1. YPdBi₂ in P4/nmm, #129: HSE06 hybrid DFT (remark: doubtful: it includes the strain energy of another functional's geometry) E_form -0.80 eV atom⁻¹
2. Au8CuIn2 in Immm, neutral Cu interstitial, 33-atom cell: DFT (PBEsol) density of states within about 0.4 eV of the Fermi energy 0.316 states/eV per atom
3. SnGe₄SSe₄ in R3m, #160: r2SCAN meta-GGA computed bandgap 0.39 eV
4. YAuSi in Pnma, #62: r2SCAN meta-GGA density of states within about 0.4 eV of the Fermi energy 0.339 states/eV per atom